Calculated properties

Calculations on tetragonal VPd5Zn (P4/mmm) with HSE06 yield a volume per atom of 15.1 A^3/atom.

With PET-OMat-S (machine-learned potential), we obtain for tetragonal La3CuN3 (P4/mmm) a lowest zone-center optical phonon frequency (negative if imaginary) of 85.12 cm^-1.